First-principles data

- Sr3B2N4 (P212121): DFT-HSE06 computed minimum direct band gap 3.97 eV, computed energy gap including spin-orbit interaction 3.93 eV
- ScVO2Cl2 (Pmm2): r2SCAN+U+rVV10 E_f -2.68 eV/atom
- YAgGa3 (I-4m2): DFT-r2SCAN orbital-resolved DOS at EF for Y 4d (eV⁻¹ per Y atom) 0.41, orbital-resolved DOS at EF for Ag 4d (eV⁻¹ per Ag atom) 0.044, orbital-resolved DOS at EF for Ga 4s (eV⁻¹ per Ga atom) 0.013, orbital-resolved DOS at EF for Ga 4p (eV⁻¹ per Ga atom) 0.14
- CePu4Co3 (P4/mbm): DFT-r2SCAN average Bader volume of Ce 20.2 Å³, average Bader volume of Pu 21.9 Å³, average Bader volume of Co 18.0 Å³
- Rb2WO4 (C2/m): r2SCAN shifted to the HSE06 gap n (λ = 589 nm, E at 39° to c) 1.71, b-axis refractive index at 589 nm 1.72, refractive index at 589 nm in a direction 13° from the a axis 1.73
- Sc4RuAl (F-43m): DFT-r2SCAN E_f -0.41 eV/atom
- Rh4PdZn5 (P4/mmm): DFT-r2SCAN elastic stiffness constant C11 258 GPa, elastic stiffness constant C12 154 GPa, elastic stiffness constant C13 153 GPa, elastic stiffness constant C33 258 GPa, elastic stiffness constant C44 106 GPa, elastic stiffness constant C66 109 GPa
- TaPtCu (P-6m2): DFT-r2SCAN L* value 77, colour parameter a* -2, b* -4, CIELAB chroma C* 5
- CrNi2Pd (P4/mmm): DFT-r2SCAN unscreened free-electron (Drude) plasma energy 4.94 eV, first (lowest) plasmon energy 10.16 eV, −Re(ε)/Im(ε) at a wavelength of 633 nm 0.49, solar absorptivity of the opaque material 32 %, luminous transmittance T_lum for a 10 nm thin film 26 %, spectral extent of optical hyperbolicity 0.00 eV
- Ru3Ge7 (Im-3m): DFT-r2SCAN occupation n_4d per Ru atom 7.5, barycentre of the filled part of the Ru 4d band referenced to the Fermi energy -2.41 eV, occupation n_4s per Ge atom 1.4, barycentre of the filled part of the Ge 4s band referenced to the Fermi energy -8.19 eV, occupation n_4p per Ge atom 2.4, barycentre of the filled part of the Ge 4p band referenced to the Fermi energy -3.40 eV
- TmAu4 (I4/m): DFT-r2SCAN (remark: 4f levels left out) computed electronic band gap 0.00 eV
- K2UTeO7 (P21/c): DFT-r2SCAN occupation n_5s per Te atom 0.7, occupied Te 5s band centre relative to the VBM -9.32 eV, occupation n_5p per Te atom 1.2, occupied Te 5p band centre relative to the VBM -5.33 eV, occupation n_2p per O atom 4.8, occupied O 2p band centre relative to the VBM -2.28 eV
- LaYAl2 (Imm2): DFT-r2SCAN R(450 nm) 59 %, R(550 nm) 59 %, R(633 nm) 60 %, R(650 nm) 60 %
- RuSi4P4 (P1): DFT-r2SCAN B/G 1.34, longitudinal speed of sound 8.33 km s⁻¹, transverse sound velocity 5.10 km s⁻¹, vm 5.63 km s⁻¹, θD 654 K, minimum lattice thermal conductivity κ_min 1.6 W/mK
- Tl3Bi2CrS6 (C2/m): r2SCAN+rVV10 n-type DOS effective mass 1.7 mₑ, Nc at room temperature 5.6e+19 cm^-3, energy separation to the next conduction band of the same spin 0.13 eV, hole mass 0.73 mₑ, effective hole mass for density of states calculations 0.74 mₑ, effective density of states at the valence band edge at room temperature 1.6e+19 cm^-3
- Y6Ge2PTe3 (C2/m): r2SCAN+rVV10 principal EFG component Vzz at the Ge site 0.88 ×10²¹ V/m², Ge-site field-gradient asymmetry parameter 0.57, unsigned quadrupole coupling constant (QCC) of Ge 4.17 MHz, highest Ge NQR frequency 0.677 MHz, principal EFG component Vzz at the P site -0.58 ×10²¹ V/m², P-site field-gradient asymmetry parameter 0.37
- La2CuZn4Al3 (P-4m2): DFT-r2SCAN (remark: metallic, and in good metals electrons carry most of the heat) B/G 1.79, longitudinal speed of sound 4.86 km s⁻¹, transverse sound velocity 2.75 km s⁻¹, vm 3.06 km s⁻¹, θD 338 K, minimum lattice thermal conductivity κ_min 0.79 W/mK
- ordered La2Br2.5Cl0.5 (C2/m): r2SCAN+rVV10 occupation n_5d per La atom 2.1, barycentre of the filled part of the La 5d band referenced to the Fermi energy -2.85 eV, occupation n_4f per La atom 0.2, barycentre of the filled part of the La 4f band referenced to the Fermi energy -2.32 eV, occupation n_4p per Br atom 5.2, barycentre of the filled part of the Br 4p band referenced to the Fermi energy -5.44 eV
- Zr5TaN6 (C2/m): DFT-r2SCAN average net Bader charge per Zr atom 1.97 e, average net Bader charge per Ta atom 1.98 e, average net Bader charge per N atom -1.97 e
- Mn2Fe2Co2GaAl (P-4m2): DFT-r2SCAN (ρλ)_max (worst transport axis) 14.9 ×10⁻¹⁶ Ω m², spin polarization of the current 88 %
- YbTaF7 (P21/m): r2SCAN shifted to the HSE06 gap refractive index n (λ → ∞) 2.23, high-frequency dielectric constant ε∞ 4.95, n(589 nm) 0.00, long-wavelength refractive-index anisotropy 0.149, double refraction for 589 nm light 0.000, photon energy at which the direct absorption coefficient reaches 1 μm⁻¹ 1.55 eV
- La3ZnN (Pm-3m): r2SCAN+rVV10 average Bader volume of La 26.1 Å³, average Bader volume of Zn 36.7 Å³, average Bader volume of N 14.4 Å³
- Sc2RuZnC (P4/mmm): DFT-r2SCAN orbital-resolved DOS at EF for Sc 3d (eV⁻¹ per Sc atom) 0.32, orbital-resolved DOS at EF for Ru 4d (eV⁻¹ per Ru atom) 0.27, orbital-resolved DOS at EF for Zn 3d (eV⁻¹ per Zn atom) 0.005, orbital-resolved DOS at EF for C 2p (eV⁻¹ per C atom) 0.058
- MnRhTiSe4 (Cm): DFT-r2SCAN bulk modulus K 68 GPa